Computed values

We ran r2SCAN on an O atom (bonded to 2 In and 2 Zn; to 2 In and 1 Zn without the defect; 3.38 Å from the defect) at an O vacancy (charge 0; the missing O was bonded to 1 In, 1 Ga and 2 Zn; nearest metals In at 1.6 Å, Zn at 1.8 Å, Ga at 2.3 Å, Zn at 2.8 Å and Ga at 3.4 Å) in a-InGaZnO₄ (cooling rate 270 K/ps) (remark: such values missed their lab check; a learned potential made the glass) and found that its electric quadrupole coupling constant C_Q of the O-17 nucleus is 2.93 MHz and its EFG tensor asymmetry is 0.40.